Simulation summary

Crystal, Space group, Case, Method, Remark, log10 of the vacancy-to-host-atom ratio at which half of the argon is trapped at 100 °C, log10 of the vacancy-to-host-atom ratio at which half of the argon is trapped at 400 °C, log10 of the vacancy-to-host-atom ratio at which half of the argon is trapped at 800 °C
titanium nitride, Fm-3m, Ar at a vacancy trap on the Ti sublattice, r²SCAN, "not checked against measurements; the small cell strains the interstitial, raising its energy", -87.8, -48.1, -29.7